* T-phase (P42/nmc) ZrO2 (110) film with 6 layers of metal ions and vacuum on both sides, hkl in the 3.6 × 3.6 × 5.2 Å cell setting, NH-for-O substitution at 2 per 26 Å² on each face: one-shot HSE06 on r²SCAN+rVV10 orbitals and geometries (remark: not checked against measurements) energy of the crystal that it was cut from relative to the bulk monoclinic (P21/c) phase 96.6 meV per cation
* slab model of the orthorhombic Pca21 HfO2 (011) surface (free-standing, 8 cation layers), polarization along c, 2 F⁻ adsorbed on the positive surface and 2 O replaced by F on the negative surface per 37 Å² cell: one-shot HSE06 on r²SCAN+rVV10 orbitals and geometries (remark: not checked against measurements) energy of the crystal that it was cut from relative to the bulk monoclinic (P21/c) phase 71.9 meV per cation